First-principles data

DD-RSH-CAM predicts that Sr on Ge's site in zinc-blende GeSi (F-43m) (remark: not converged with the cell's size) has an emission width at 300 K (electron capture at charge 0) of 0.21 eV.
HSE06 predicts that a sulfur substitutional on fluorine in alpha-AlF3 (remark: not checked against measurements) has an emission width at 300 K (hole capture at charge -1) of 0.82 eV.